Calculated properties

An O atom (bonded to 3 In and 1 Ga; 2.80 Å from the defect) at an O vacancy holding one H (charge +1; as H on metal; the missing O was bonded to 2 In and 2 Ga; nearest metals Ga at 1.8 Å, Ga at 2.1 Å, In at 2.5 Å, In at 2.6 Å and In at 3.6 Å) in amorphous In-Ga-Zn oxide (In:Ga:Zn = 3:2:1) was studied in r²SCAN (remark: such values missed their lab check; a learned potential made the glass; the sign means little, as η is near 1), where its ¹⁷O NMR quadrupolar coupling parameter C_Q equals -1.62 MHz and its asymmetry η_Q of the quadrupole coupling tensor equals 0.97. An O atom (bonded to 3 Ga; 2.64 Å from the defect) at interstitial H (charge -1; as H on metal; nearest metals Ga at 1.6 Å, Zn at 1.9 Å, Ga at 3.0 Å, Ga at 3.2 Å and Ga at 3.2 Å) in amorphous GaZnO_x (Ga/Zn = 5/1) was studied in LAK on r2SCAN geometries (remark: such values missed their lab check; a learned potential made the glass; usually not the lowest form at this charge), where its ¹⁷O NMR quadrupolar coupling parameter C_Q equals 5.40 MHz. An O atom (bonded to 1 Ga and 2 Zn; to 2 Ga and 1 Zn without the defect; 2.79 Å from the defect) at interstitial H (charge -1; as H on metal; nearest metals Ga at 1.6 Å, Ga at 2.5 Å, Zn at 2.7 Å, Ga at 2.8 Å and Zn at 3.0 Å) in amorphous GaZnO_x (Ga/Zn = 1/1) was studied in HSE06 on r2SCAN geometries (remark: such values missed their lab check; a learned potential made the glass; usually not the lowest form at this charge; includes a lasting rearrangement of the glass), where its ¹⁷O NMR quadrupolar coupling parameter C_Q equals -5.28 MHz. Within HSE06 on r2SCAN geometries, an O atom (bonded to 2 In and 1 Ga; 2.65 Å from the defect) at interstitial H (charge -1; as H on metal; nearest metals Ga at 1.5 Å, In at 2.5 Å, Ga at 2.6 Å, Ga at 3.1 Å and In at 3.4 Å) in amorphous InGaO_x (In/Ga = 2/1) (remark: such values missed their lab check; a learned potential made the glass; usually not the lowest form at this charge; includes a lasting rearrangement of the glass) is found to have a ¹⁷O NMR quadrupolar coupling parameter C_Q of 5.57 MHz.